crystal, space group, case, method, result
Y₂Al₃Si₂, "C2/m, No. 12", "-3.6% (100) biaxial strain, out-of-plane dimension fixed", DFT-LDA, D(E) averaged from about 0.2 eV below to about 0.2 eV above EF 0.294 states/eV per atom
Ru₃Zn, "Imm2, No. 44", -, rMS-RPBEl, D(E) averaged from about 0.2 eV below to about 0.2 eV above EF 0.968 states/eV per atom; average Fermi velocity 3.026 10⁵ m/s
FrKMnF₅, "Pmmm, No. 47", -, r²SCAN, G_Hill 11.08 GPa; Young's modulus E in the Hill approximation 28.93 GPa; maximum site-projected spin moment 3.409 Bohr magnetons; polycrystalline Poisson's ratio ν (Hill average) 0.306; polycrystalline longitudinal elastic wave velocity vl 3.027 km s⁻¹; isotropic aggregate VS 1.601 km s⁻¹
Nb₂MoCu, "P4/mmm, No. 123", -, r²SCAN, length of lattice vector a 3.257 Å; c-axis lattice parameter 5.986 Å; mass per unit volume 9.027 g/cm3; mean distance to the closest neighbouring atom 2.743 Å